At the rev-vdW-DF2 level, a sheet of Tl2ClI (Amm2) (3 layers) shows an average nearest-neighbor distance of 3.138 Å, a thickness between the outermost atoms of 15.86 Å and an average spacing between adjacent layers of 6.230 Å. At the PW91 level, GaSr$_3$N$_3$ (No. 176) shows a heat of formation of -0.92 eV per atom.